1. CdZn2S3(10-10) (space group P31m), film 11.7 angstroms in thickness: HSE06 calculated energy gap 3.15 eV
2. Sc4PtPd2Zn (space group R-3m), point defect Hf_Sc (14-fold site), site fraction 1/16: r²SCAN density of states N(E) averaged over approximately EF ± 0.4 eV 0.671 states/eV per atom
3. Pd4AgSn (space group C2/m), (100) surface, 16.8 Å film: MS-PBEl vacuum work function 4.29 eV
4. Ba2SrRuO6 (space group I4/m), N substituting for O (6-fold site), 1 in 24: r²SCAN (remark: not the ground state) density of states N(E) averaged over approximately EF ± 0.4 eV 0.285 states/eV per atom, electron spin polarization in an energy window around EF 92.25 %, total magnetic moment per cell 7 μ_B, highest spin moment of any atom 1.229 μ_B
5. chalcopyrite LiAlTe2(110), film 11.2 angstroms in thickness: LDA IP 5.88 eV
6. Ti4Nb3 (space group P21/m), point defect Ti_Nb (q = 0) (site 1 of 3), niobium-rich, 28 atoms/cell: r²SCAN defect formation energy 0.00 eV
7. BiSb3S6 (space group P21/m): PET-OMat-S (machine-learned potential) bulk modulus B0 22 GPa
8. Ag4Hg2SiGeS2Te6 (space group Cm): PET-OMat-S (machine-learned potential) Voigt–Reuss–Hill shear modulus 11.25 GPa, E_VRH 29.44 GPa, highest phonon frequency at q = 0 for the cell used in the calculation 500.4 1/cm, excess enthalpy over a mechanical mixture of Cm Ag2HgGeSTe3 and Cm Ag2HgSiSTe3 0.107 meV atom⁻¹, ν_VRH 0.308, polycrystalline P-wave velocity 2.609 km s⁻¹